Calculated properties

With optB88-vdW//rev-vdW-DF2, we obtain for H2 on Al/Ni-terminated NiAl(110) in the presence of preadsorbed N(CH3)2 (4.3 × 10¹⁴ cm⁻²) (surface cell area 0.94 nm²) (remark: the same calculation in rev-vdW-DF2 missed its lab check on clean surfaces) an adsorption energy ΔE_ads (exothermic negative) of -0.09 eV and an adsorption energy penalty vs. the clean surface (positive = weaker binding) of -0.03 eV. Calculations on the band of the symmetric C-H stretch of CH3 bonded to Si (3 modes per cell) at the reacting site before the step O-SiMe3* + Al2Me6 → O-Al2Me5* + SiMe4 (earlier: SiMe3(NMe2) binds at O-H and loses NMe2 as HNMe2) on hydroxylated α-Al2O3(0001), with 15.3 bridging OH per nm² (1.4 nm² cell) with rev-vdW-DF2 (remark: such values missed their lab check in r2SCAN+rVV10) yield a harmonic freq. (intensity-weighted avg.) of 2922 cm^-1. With rev-vdW-DF2, we obtain for a WSe2 monolayer on a polar CuBiP2Se6 monolayer (WSe2 (2×2) on the copper side of the polar monolayer (1×1), the latter strained to match and polarized toward the interface) (remark: not checked against measurements) a valence band maximum of WSe2 relative to the vacuum level below the polar layer of -5.665 eV, an E_CBM(WSe2) − E_CBM(polar layer) of 0.583 eV and a vacuum-aligned CBM of WSe2 (vacuum reference below the polar layer) of -4.124 eV. Calculations on the recoil ejection of SiF from the surface of α-cristobalite SiO2(101) with 4.9 ≡Si–OH per nm² and 0.6 added HF per nm² (one run with SiF recoiling as a unit at an initial 27.94 eV along the outward normal, bound to the surface by 3 Si–O bonds, its Si starting 3.13 Å below the uppermost atom, 1.63 nm² supercell at 0 K) with r2SCAN molecular dynamics yield a restoring force on SiF at 52.11 fs of 2.77 eV/Å, a restoring force on SiF at 64.11 fs of 2.02 eV/Å, a restoring force on SiF at 79.04 fs of 1.14 eV/Å, a restoring force on SiF at 93.93 fs of 0.86 eV/Å and a restoring force on SiF at 111.93 fs of 0.28 eV/Å. With r2SCAN on HSE06 geometries, we obtain for C on N's site next to C on N's site in wurtzite AlN [P63mc] (charge +1, spin 1/2, about Cs symmetry, nucleus: C with 1 C at 1.61 Å and 4 Al at 1.87 to 2.30 Å, part of the defect and with the most spin, mean of 2 alike) (remark: this charge is never the stable one) a Voronoi spin population of the atom of 0.316 electrons. Calculations on an ordered monolayer of the amine C18H39N (R-NH2 → RNH2*, R = octadecyl) on uncoated rutile-phase GeO2(110) with BEEF-vdW on rev-vdW-DF2 geometries (remark: not checked against measurements; sensitive to the slab's thickness; a small difference, which magnifies errors) yield a ΔE per added molecule (2.80 → 3.74 molecules/nm², ΔE < 0 favorable) of -1.8 eV. With r2SCAN+rVV10, we obtain for In0.5Ga0.5As (110) surface, bare before adsorption, with 12.3 × 10¹⁴ Cl atoms/cm² adsorbed (1.46 nm² surface cell) (remark: a rebuilt layer, which a real surface needn't reach; the alloy is an ordered stand-in) a mean atoms-in-molecules (AIM) charge by Bader partitioning for added Cl with In coordination number 1 of -0.60 e and an average Cl–In distance for added Cl with 1 bonded In neighbours of 2.385 Å. With HSE06, we obtain for the complex formed by a Be-on-Si substitution and a Ga-on-Si substitution (BeSi–GaSi) in 4H-SiC (4H polytype, charge 0, spin 1/2, on the hexagonal site of Si and the hexagonal site of Si, about C1 symmetry, nucleus: Si with 4 C at 1.85 to 1.91 Å, 1.85 Å from the atom with the most spin) (remark: not fully relaxed; probably depends on the cell's size; the isotropic part lacks core polarization) a weakest principal silicon-29 hyperfine coupling of 12.9 MHz, a ²⁹Si A-tensor principal component of second-largest magnitude of 15.0 MHz and a ²⁹Si principal hyperfine coupling constant of largest magnitude of 15.9 MHz. Calculations on the reaction Ru(EtCp)(dmpd)* + O* → Ru(EtCp)* + CH3C(CH2)CHC(CH3)CH2O* on Ru(10-11) (dmpd: 2,4-dimethylpentadienyl) with harmonic transition-state theory on r2SCAN+rVV10//rev-vdW-DF2 (remark: the same calculation in rev-vdW-DF2 missed its lab check on barriers; only an estimate, as no saddle converged) yield a log10(k_f/s⁻¹) at 200 °C, per site at unit coverages of 6.2, a log10(k_f/s⁻¹) at 300 °C, per site at unit coverages of 7.4, a log10(k_f/s⁻¹) at 400 °C, per site at unit coverages of 8.2 and a lg(k_rev/s⁻¹) at 300 °C, site-normalised, unit coverages of -13.1. With r2SCAN+rVV10, we obtain for rock-salt GaN co-doped with 25 at.% Ca and 25 at.% Ge (cation basis) (unstressed, disorder represented by a single Ga24Ca12Ge12N48 quasirandom cell) a V per cation of 22.06 Å³. With r2SCAN + T-matrix, we obtain for a B-on-Hf substitution (BHf) in monoclinic HfO2 (relaxed off-site B, interstitial–vacancy-like configuration, defect charge -1) (remark: not checked against measurements; the defect's scattering is probably a little low; a charged defect's resonance can depend on the cell's size; the host's anharmonic force constants fit less well than usual) a frequency of the lowest phonon-scattering resonance, sharp or broad, determined from scattering phase shifts of 4.4 THz. With r2SCAN, we obtain for N incorporated in place of trivalent Si (bonded to three Si) near the interface of the Si2N2O/Si(001) stack (1.0 Å from interface 2 on the Si side) (remark: one site in one model; not checked against measurements) a passivation reaction energy (negative if exothermic) exchanging atoms with N2 molecules and Si (Fermi level at mid-gap of Si) of 0.12 eV. With r2SCAN+rVV10//rev-vdW-DF2, we obtain for cyclo[CH(O)CH2CH2CHCHCH2CH2CH]_ads → cyclo[CCH(O)CH2CH2CHCHCH2CH2]_ads + H_ads at the iridium (100) surface (remark: the same calculation in rev-vdW-DF2 missed its lab check; no saddle was found on the path) a proposed-path barrier height above the adsorbed initial state of 0.00 eV. With ωB97M-V//r2SCAN+rVV10, we obtain for the reaction La* + 3 Cl* + 3 CH3COOH(g) → La vacancy + La(CH3COO)3(g) + 3 HCl(g) at a top La atom (originally bonded to 8 Cl) on LaCl3 (10-10) surface (1.96 nm² surface cell) (remark: r2SCAN+rVV10 missed its lab check on which materials etch) an overall energy of reaction per atom etched of 4.90 eV. Calculations on gaseous CCl2Br (name: bromodichloromethyl radical) with binary-encounter-Bethe (BEB) theory on G0W0 levels//ωB97X-D3(BJ) (remark: not checked against measurements) yield a total electron ionization cross section at 10 eV of 0.123 Å², a total electron ionization cross section at 12 eV of 0.440 Å², a total electron ionization cross section at 15 eV of 2.07 Å², a total electron ionization cross section at 20 eV of 5.10 Å², a total electron ionization cross section at 30 eV of 9.17 Å² and a total electron ionization cross section at 50 eV of 12.3 Å². With rev-vdW-DF2, we obtain for an ordered monolayer of the carboxylic acid C12H24O2 (R-COOH → RCOO* + ½ H2, R = undecyl) on Rh(111) (clean surface) (4.02 molecules/nm², 1 per cell) (remark: this kind of calculation missed its lab check) a monolayer height, measured from the uncoated surface's highest atom to the molecules' highest atom with H omitted of 13.1 Å. With r2SCAN, we obtain for Mn in an interstitial position (Mn_i) in zircon (ZrSiO4) (remark: a lower state may be missing) an unpaired electron number in the q = +4 state of 3, an unpaired electron number in the q = +3 state of 4, an unpaired electron number in the q = +2 state of 5, an unpaired electron number in the q = +1 state of 4, an unpaired electron number in the q = 0 state of 3 and an unpaired electron number in the q = -3 state of 0.0. Calculations on gaseous NO3 (name: the neutral radical of the nitrato ligand) with binary-encounter-Bethe (BEB) theory on Hartree-Fock orbitals with an ωB97M-V threshold (remark: not checked against measurements; its ionization threshold is unsure) yield a rate coefficient for ionization by electron impact (Maxwell–Boltzmann distribution, k_BT_e = 2 eV) of 1.8e-17 m³/s. Calculations on an O atom (bonded to 1 Ga and 3 Zn; 3.10 Å from the defect) at an O vacancy with one H 3.8 Å away (charge -1; as H on metal; the missing O was bonded to 2 Ga and 1 Zn; the metals nearest to the vacant site are Zn at 1.7 Å, Ga at 1.8 Å, Zn at 2.1 Å, Zn at 2.4 Å and Zn at 2.8 Å) in amorphous Ga-Zn mixed oxide with a molar Ga-to-Zn ratio of 1:2 with r2SCAN (remark: not checked against measurements; a learned potential made the glass; metals trap two of the electrons, and in HSE06 such forms are almost never as stable as charge +1; without the cell's charged background, about 0.2 eV higher per unit of positive charge; with the core hole its sign may differ) yield an initial-state ΔBE(O 1s) vs. the O mean in the defect-free film of -0.33 eV and an O 1s BE shift (initial state only, same atom, defective minus pristine) of -0.19 eV. With r2SCAN, we obtain for cleavage on the (110) plane of RuO2 [P42/mnm] (rutile-type structure, cut between atomic planes 0.70 Å apart, with O outermost on both sides) (remark: alternating moments, which are left out, would lower it) a rigid decohesion energy at an opening of 0.15 Å of 0.203 J m-2, a rigid decohesion energy at an opening of 0.3 Å of 0.623 J m-2, a rigid decohesion energy at an opening of 0.36 Å of 0.811 J m-2, a rigid decohesion energy at an opening of 0.45 Å of 1.090 J m-2, a rigid decohesion energy at an opening of 0.6 Å of 1.525 J m-2 and a rigid decohesion energy at an opening of 0.8 Å of 2.009 J m-2. With HSE06 on r2SCAN+rVV10 geometries, we obtain for layered hexagonal (held flat) GaN with Mg on 37.5% of the cation sites and W on 12.5% of the cation sites (stress-free, one quasi-random Ga24Mg18W6N48 cell) (remark: this method missed its lab check; an electronic state is unsure) a calculated band gap (counting any defect levels) of 0.79 eV. Calculations on Sc at the Σ5 (001) twist grain boundary in bcc Mo (1.01 solute atoms per nm²) with PBEsol (remark: the same calculation in r2SCAN missed its lab check) yield a most negative segregation energy among the sites, from the most stable site in bulk Mo (negative = attractive) of -0.33 eV. Calculations on the band of the antisymmetric Si-N stretch of N bonded to Hf and two Si (one mode per cell) at the reacting site after the step N-H* + HfI4 → N-HfI3* + HI on β-Si3N4(0001) with 6.0 NH2/nm² and 6.0 NH/nm² (cell area 1.5 nm²) with PBEsol (remark: not checked against measurements; the product may have lower forms; rough, from few k-points) yield an integrated IR absorption intensity per cell, summed over both in-plane polarisations of 400 km/mol. Calculations on the complex formed by a N-on-O substitution and a Sn-on-Ga substitution (NO–SnGa) in monoclinic Ga2O3 (charge +1, spin 1/2, on the Ga site with 6 O at a mean 2.00 Å and the O site with 3 Ga at a mean 1.87 Å, about Cs symmetry, nucleus: Ga with 4 O at 1.82 to 1.89 Å, 3.46 Å from the atom with the most spin, mean of 2 alike) with HSE06 (remark: the isotropic part lacks core polarization) yield an A_iso(⁶⁹Ga) of -7.38 MHz and a b(⁶⁹Ga) (axial hf term, A∥ = a + 2b) of 0.35 MHz. Calculations on a free-standing (011) slab of polar orthorhombic (Pca21) Hf0.5Zr0.5O2 with 6 cation layers ([001] polar axis, Hf and Zr on alternating atomic planes, coverage per 37 Å² of 1 OH⁻ (positive face) and 1 H⁺ (negative face)) with HSE06 on r2SCAN+rVV10 geometries (remark: not checked against measurements; the bare film is only metastable) yield a formation energy per pair of surface charges from the clean film and H2O (negative when energetically favoured) of -2.944 eV. Calculations on an O atom (bonded to 1 In and 2 Ga at 1.83 to 2.20 Å) in amorphous In-Ga mixed oxide with a molar In-to-Ga ratio of 1:1 (sample 5, generated by quenching, no defect introduced) with r2SCAN with semicore states (remark: such values missed their lab check; a learned potential made the glass) yield a ¹⁷O C_Q of 4.89 MHz. Calculations on an O atom (neighbours Ga at 1.85 Å (which has 4 O), Zn at 1.97 Å (3 O), In at 2.10 Å (5 O); 2.73 Å from the defect) at an O vacancy holding one H (charge +1; as H on metal; the missing O was bonded to 1 In and 2 Zn; nearest metals Zn at 1.7 Å, Zn at 1.7 Å, Zn at 2.8 Å, In at 3.0 Å and In at 3.3 Å) in a-InGaZnO (In:Ga:Zn = 1:1:4) with r2SCAN (remark: not checked against measurements; a learned potential made the glass; includes a lasting rearrangement of the glass; without the cell's charged background, about 0.2 eV higher per unit of positive charge; with the core hole its sign may differ) yield an initial-state ΔBE(O 1s) vs. the O mean in the defect-free film of -0.48 eV and an O 1s BE shift (initial state only, same atom, defective minus pristine) of -0.74 eV. With r2SCAN, we obtain for the complex formed by a substitutional Al dopant and O in an interstitial position (Al_Ge–O_i) in diamond-cubic Ge (at the measured lattice, charge -1, Cs symmetry, local vibrational mode: the 2nd highest of 4) a harmonic wavenumber ν̃ of 536 cm^-1, a harmonic mode frequency ω (64-site supercell, Brillouin zone sampled at one point) of 531 cm^-1 and a harmonic frequency ω with the defect oxygen atom labeled as ¹⁸O instead of ¹⁶O of 525 cm^-1. Calculations on an O atom (bonded to 3 In and 1 Zn; 2.79 Å from the defect) at an O vacancy with one H 2.9 Å away (charge -1; as H on metal; the missing O was bonded to 2 In, 1 Ga and 1 Zn; the metals nearest to the vacant site are In at 1.4 Å, Ga at 1.7 Å, In at 2.5 Å, Zn at 2.5 Å and In at 3.6 Å) in a-InGaZnO (In:Ga:Zn = 3:1:1) with LAK on r2SCAN geometries (remark: such values missed their lab check; a learned potential made the glass; metals trap two of the electrons, and in HSE06 such forms are almost never as stable as charge +1) yield a ¹⁷O C_Q of 2.64 MHz. With HSE06-D3(BJ)//r2SCAN+rVV10, we obtain for the reaction O-H* + Zr(NMe2)4 → O-Zr(NMe2)3* + HNMe2 (first ligand exchange) on Si(100)-2×1 saturated with coadsorbed OH and H (one pair per dimer, all OH on one side of the row) (1.18 nm² supercell) (remark: its k-points omit Γ, so the gap may be too wide) a calculated thin-slab band gap including surface states before the reaction of 1.99 eV, a position of the slab's highest filled level on the vacuum scale prior to the reaction step of -5.25 eV and a vacuum-referenced LUMO level of the slab prior to the reaction of -3.26 eV. Calculations on the dissociation of adsorbed Cp into adsorbed cyclo[CCHCHCHCH] and an adsorbed H atom on Pt(111) with r2SCAN+rVV10//rev-vdW-DF2 (remark: the same calculation in rev-vdW-DF2 missed its lab check) yield a reaction barrier measured from the adsorbed reactant of 1.30 eV. Calculations on dissolved K in Ti5Si3 [P63/mcm] (rich limits set by the pure elements or spontaneous vacancies, ignoring other compounds) with RPBE on r2SCAN geometries (remark: the same calculation in r2SCAN missed its lab check) yield an activation energy for Ti-vacancy-mediated diffusion at equilibrium under Ti-rich conditions, referenced to the most stable site of 4.89 eV and a Q (V_Ti mechanism, equilibrium, Si-rich, from the most stable site) of 3.69 eV.